rhombohedral C1 Hf2 Mg1 (R3̄m, #166), N_{C}, 1/13 substitution | HSE | substitution energy: -1.4 eV